Computed values

At the DFT (r2SCAN) level, C15 V2Zr (Fd-3m, No. 227) shows a near-Fermi-level density of states (DOS, window half-width ≈ 0.4 eV) of 1.941 states/eV per atom, an elastic modulus C11 of 144.4 GPa, an elastic modulus C12 of 142.1 GPa and an elastic modulus C44 of -8.64 GPa.